Calculated properties

At the r2SCAN level, an O vacancy near an interface of the HfO2/SiO2/Si(001) stack (4.6 Å into the amorphous HfO2 from interface 3, the second SiO2/HfO2 interface, bonded to 3 hafnium atoms) (remark: one site in one model; a metastable level in HSE06; the same calculation in HSE06 missed its lab check) shows a transition level above valence band of Si (+1/0) of 0.14 eV. At the PBEsol on HSE06 geometries level, the point defect Ag_Al in wurtzite AlN (charge +1, spin 3/2, about C3v symmetry, nucleus: N with 4 Al at 1.88 to 1.89 Å, 4.78 Å from the atom with the most spin, mean of 3 alike) shows an isotropic ¹⁴N hyperfine coupling a of 0.58 MHz, an axial ¹⁴N hyperfine coupling b (A∥ = a + 2b) of 0.60 MHz, a quadrupole coupling eQVzz/h of ¹⁴N of -0.08 MHz and a net spin on the atom (in its Voronoi cell) of 0.033 electrons. According to DD-PBE0 on HSE06 geometries, B on Mg's site next to Ga on Mg's site in MgO (Fm-3m) (charge +1, spin 1/2, about Cs symmetry, nucleus: O with 1 B at 1.53 Å and 5 Mg at 2.09 to 2.39 Å, 1.53 Å from the atom with the most spin) (remark: this charge is never the stable one) has an isotropic ¹⁷O hyperfine coupling a of -61.9 MHz, an axial ¹⁷O hyperfine coupling b (A∥ = a + 2b) of -6.45 MHz, a quadrupole coupling eQVzz/h of ¹⁷O of -4.29 MHz and a net spin on the atom (in its Voronoi cell) of 0.045 electrons. At the r2SCAN level, an O atom (bonded to 2 In, 1 Ga and 1 Zn; 2.76 Å from the defect) at an O vacancy (charge +2; the missing O was bonded to 1 In, 1 Ga and 1 Zn; nearest metals Ga at 2.2 Å, In at 2.5 Å, Zn at 2.6 Å, In at 3.1 Å and Ga at 3.5 Å) in amorphous In-Ga-Zn-O (In:Ga:Zn = 3:2:1) (remark: such values missed their lab check; a learned potential made the glass) shows a quadrupole coupling C_Q of ¹⁷O of 1.89 MHz and a field-gradient asymmetry η of 0.08. According to r2SCAN, an In atom (bonded to 5 O; 2.93 Å from the defect) at an O vacancy (charge 0; the missing O was bonded to 1 In and 3 Zn; nearest metals Zn at 1.5 Å, Zn at 1.7 Å, Zn at 1.8 Å, In at 2.8 Å and In at 2.9 Å) in amorphous indium zinc oxide with an atomic In:Zn ratio of 1:2 (remark: such values missed their lab check, which had only other elements; a learned potential made the glass) has a quadrupole coupling C_Q of ¹¹⁵In of 141 MHz and a field-gradient asymmetry η of 0.20. According to scalar-relativistic MP2, a pair of neutral Lu and Hg atoms in vacuum (lowest-lying state found, measured from the free-atom dissociation limit) (remark: not checked against measurements) has an interaction energy (1.5 Å apart) of 35.73 eV, an interaction energy (1.6 Å apart) of 24.12 eV, an interaction energy (1.8 Å apart) of 11.04 eV, an interaction energy (2 Å apart) of 4.857 eV, an interaction energy (2.2 Å apart) of 1.936 eV and an interaction energy (2.4 Å apart) of 0.582 eV. At the rev-vdW-DF2 level, Al(CH3CH(CH2)CH3)Cl2 adsorbed on Al/Ru-terminated RuAl(110) shows a zero-point energy change on adsorption of -0.03 eV, a net Bader charge on the adsorbate of -0.12 e, a work function change on adsorption (one adsorbate per 1.01 nm²) of -0.19 eV and a highest harmonic wavenumber of the adsorbate of 2999 cm-1. According to r2SCAN-D4//ωB97X-D3(BJ), electron-impact dissociative attachment of MoF5(NiPr2) gas forming MoF4(NiPr2) and F⁻ (remark: not checked against measurements) has a thermochemical threshold energy at 0 K of 0.47 eV. According to rev-vdW-DF2, Pt(111): BHOC(CH3)(CHC(CH3)(O))* -> BOC(CH3)(CHC(CH3)(O))* + H* (remark: the saddle has no imaginary mode on a rigid slab) has a B-H distance in the transition state (breaking bond) of 1.28 Å, a net Bader charge on the adsorbate in the transition state of 0.21 e and a zero-point correction to the forward barrier of -0.06 eV. At the r2SCAN-D4/SMD//B3LYP-D4 with no outer waters and a literature proton hydration energy level, the aqueous redox pair [Cu(C6H5N3)2(H2O)4]²⁺ / [Cu(C6H5N3)2(H2O)]⁺ + 3 H2O (ligand, in any protonation state: benzotriazole) (remark: the same calculation in ωB97M-V/SMD missed its lab check; the method's mean absolute error on like measurements is 0.26 V) shows a standard reduction potential vs SHE of 0.60 V. According to RPBE//rev-vdW-DF2, atomic H on Si-terminated IrSi(011) (b < a < c setting) with 2.5 Cl per nm² preadsorbed (supercell area of 1.57 nm²) (remark: the same calculation in rev-vdW-DF2 missed its lab check on clean surfaces) has a formation energy (against H2(g)) of -0.31 eV and a change in adsorption energy from the clean surface (positive if weaker) of -0.08 eV. According to r2SCAN, the point defect Pt_Nb in Nb2N (P-31m) (element-rich limits at μ_i = μ_i(pure element) or where a vacancy formation energy reaches zero, other compounds neglected) (remark: not checked against measurements) has a solution energy (Nb-rich, Pt from bulk Pt) of 2.40 eV and a solution energy (N-rich, Pt from bulk Pt) of 0.82 eV. According to RPBE//r2SCAN+rVV10, initially pristine α-Al2O3(1-102) with HBr adsorbed at 1.6 nm⁻² (1.22 nm² supercell) has a shift of the vacuum level from the unmodified surface (against the potential deep in the slab) of 0.98 eV. According to r2SCAN on HSE06 geometries, Mg_Hf-Ti_Hf in ordered Hf0.5Zr0.5O2 (Pc) (polar orthorhombic phase, Hf and Zr in alternate (001) planes, charge -1, spin 1/2, about C1 symmetry, nucleus: Zr with 7 O at 2.03 to 2.29 Å, 2.29 Å from the atom with the most spin) (remark: this charge is never the stable one; the isotropic part is numerically unsure by about 3 MHz; the isotropic part lacks core polarization; in a test radical the isotropic part was over 25% off the all-electron value) has an isotropic ⁹¹Zr hyperfine coupling a of 8.92 MHz. At the CCSD(T)//ωB97X-D3(BJ) level, the gas-phase protolysis RuOF4 + H2O2 → RuO(OOH)F3 + HF (remark: the same calculation in ωB97M-V missed its lab check on activation energies; its basis overbinds saddles with such heavy atoms, so the barrier is probably too low) shows an activation enthalpy at 298 K (from separated reactants, singlet path) of -8.9 kJ/mol. At the r2SCAN level, a Si vacancy with added 3 H near the interface of Si3N4 on Si(001) (1.2 Å into the Si from interface 1) (remark: one site in one model; includes a wider rearrangement of the stack; the carrier is trapped on other atoms nearby; not checked against measurements) shows a binding energy (positive if bound) relative to 3 free H atoms (charge -1 before and after) of 8.00 eV, a binding energy (positive if bound) relative to 3 free H atoms (Fermi level at mid-gap of Si) of 8.20 eV and a binding energy (positive if bound) relative to 3 free H atoms (Fermi level at the CBM of Si) of 8.00 eV. At the rev-vdW-DF2//r2SCAN+rVV10 level, the reaction N-SiH2(NEt2)* + NH2 → N-SiH2(NEtCHMe)* + NH3 (hydrogen abstraction by a radical; following N-H* + SiH2(NEt2)2 → N-SiH2(NEt2)* + HNEt2; the grafted Si is bonded to one NH of the surface) on β-Si3N4(0001) with respective NH2 and NH surface densities of 6.0 and 6.0 nm⁻² (cell area 1.50 nm²) (remark: not checked against measurements) shows a reaction energy (from the separated reactants to the separated products) of -0.90 eV, a reaction energy (from the separated reactants to the adsorbed products, before desorption) of -1.06 eV and a desorption energy of the gaseous product of 0.16 eV. At the ωB97M-V//r2SCAN+rVV10 level, the ligand transfer F* + Al(C2H5)3 → C2H5* + AlF(C2H5)2, which hands C2H5 to a top Al atom (originally bonded to 4 F and 2 O) on amorphous AlOF (1.39 nm² cell) (remark: r2SCAN+rVV10 missed its lab check on barriers; a higher saddle may lie on the way; a lower path may exist; one site of one small amorphous model; the saddle may be that of another motion; the starting site has a lower form) shows an activation barrier (from the adsorbed state) of 1.38 eV, a transition-state energy (relative to the separated reactants) of -0.05 eV and a reverse barrier (from the adsorbed products) of 1.39 eV. At the PBE0-D3(BJ)//ωB97X-D3(BJ) level, the reactant complex of the gas-phase ligand exchange Ru(EtCp)(dmpd) + AlCl3 → Ru(dmpd)Cl + Al(EtCp)Cl2 (singlet; dmpd: 2,4-dimethylpentadienyl) (remark: not checked against measurements) shows an enthalpy at 298 K relative to the separated reactants of -135.2 kJ/mol. According to r2SCAN+rVV10, the etch step (*Si)2(*SiF)SnF + F2(g) → (*Si)2SnF2 + *SiF2 (F2 breaking the Sn-Si dimer bond; Sn in place of the reacting Si atom) on F-Si(100) surface (2×1, 1 F on each dimer atom) (cell area 1.18 nm²) has a change in the cell's outward dipole (after the step, with any gaseous product gone, from the surface before the step) of -0.05 e Å. According to PBEsol, the band of the Mo-O stretch of O bonded to Mo and three Ti (mixed with the symmetric Ti-O stretch of O bonded to Mo and three Ti; one mode per cell) at the reacting site after the step O-H* + MoO2Cl2 → O-MoO2Cl* + HCl on TiN(111), with a full layer of O in the places of the next N, and H on one O in three (0.9 nm² cell) (remark: an idealized termination; the product may have lower forms) has a mean length of the stretching bonds of 1.900 Å. At the RPBE//r2SCAN+rVV10 level, 7.5 HF/nm² adsorbed on hydroxylated monoclinic ZrO2(001) with an initial bridging-OH coverage of 7.5 nm⁻² (1.07 nm² supercell) (remark: a rebuilt layer, which a real surface needn't reach) shows a shift of the vacuum level from the unmodified surface (against the potential deep in the slab) of -0.14 eV. At the r2SCAN-D4//ωB97X-D3(BJ) level, the gas-phase dissociative electron attachment e⁻ + LaH(tBu)2 → LaH(tBu)⁻ + tBu (remark: not checked against measurements) shows a thermochemical threshold energy at 0 K of 1.47 eV. At the optB88-vdW//rev-vdW-DF2 level, the dissociation of adsorbed SiH4 into adsorbed SiH3 and H on the Br-covered, Si-terminated NbSi2(10-12) surface (6.5 Br nm⁻²) (supercell area of 1.53 nm²) (remark: not checked against measurements; the surface itself rearranges) shows a reaction energy (each species adsorbed separately) of 0.02 eV.